{"compound": "CeI6Mn", "space_group": "P-31m", "method": "r²SCAN+U+rVV10", "energy above the convex hull [meV per atom]": 61, "crystallographic density D_x [g cm⁻³]": 4.86, "formation energy per atom including spin-orbit coupling [eV per atom]": -1.084}
{"compound": "InP3Sr3", "space_group": "Cmce", "method": "r²SCAN+rVV10", "energy above the convex hull [meV per atom]": 48, "atomisation energy per atom [eV per atom]": 3.85, "crystallographic density D_x [g cm⁻³]": 3.95, "expt.": "InP3Sr3 (orthorhombic, Pnma): density = 4.06 g/cm³ (X-ray density)"}
{"compound": "KO4PTl2", "space_group": "Pmn21", "method": "r²SCAN+rVV10", "energy above the convex hull [meV per atom]": 56, "atomisation energy per atom [eV per atom]": 4.46, "crystallographic density D_x [g cm⁻³]": 6.01, "formation energy per atom including spin-orbit coupling [eV per atom]": -1.851}
{"compound": "LaTeBr", "space_group": "Pnma", "method": "r²SCAN+rVV10", "energy above the convex hull [meV per atom]": 0.0, "atomisation energy per atom [eV per atom]": 4.82, "crystallographic density D_x [g cm⁻³]": 6.34, "formation energy per atom including spin-orbit coupling [eV per atom]": -2.076}